Calculated properties

[optB86b-vdW] TaTi2Se6 (space group C2/m): DOS within ~0.2 eV of EF = 0.445 states/eV per atom
[r²SCAN+rVV10] SnSi₄C (space group P3m1, No. 156), (0001) biaxial strain, ε∥ = -3%, ε⊥ = 0: calculated bandgap = 0.00 eV
[optPBE-vdW] titanium scandium nitride Ti₂ScN (space group R3m, No. 160): DOS within ~0.2 eV of EF = 0.985 states/eV per atom, average Fermi velocity = 1.758 10⁵ m/s
[PET-OMat-S (machine-learned potential)] BaPtCdGa2 (space group I-4m2) (remark: without LO-TO splitting): highest optical phonon frequency at Γ = 183 1/cm
[DFT-HSE06] scrutinyite (lead dioxide), ε_[100] = -1.6%, uniaxial: calculated bandgap = 0.18 eV [experimental value: unstrained PbO2 (β, P42/mnm): optical gap 1.7 eV]
[rev-vdW-DF2] scandium nickel sulfide Sc₂Ni₂S₇ (space group Fd3̄m, No. 227): DOS within ~0.4 eV of EF = 0.373 states/eV per atom
[EAM (force field)] TiAu₄ intermetallic (space group I4/m, No. 87), ε_[100] = +1%, uniaxial: V/N = 17.4 Å^3/atom
[WC] TiNb₁₅ intermetallic (space group Pm3̄m, No. 221): DOS within ~0.4 eV of EF = 1.477 states/eV per atom